1. Li2AgGeO4 [P4/nmm]: DFT (r2SCAN) net spin moment 0.00 μB per atom
2. NiF₃ (nickel trifluoride) [P312]: DFT (r2SCAN) net spin moment 0.25 μB per atom
3. ZrPtPb [F-43m]: DFT (r2SCAN) net spin moment 0.00 μB per atom
4. CrNaCl₃ [Cc]: r2SCAN+rVV10 net spin moment 0.80 μB per atom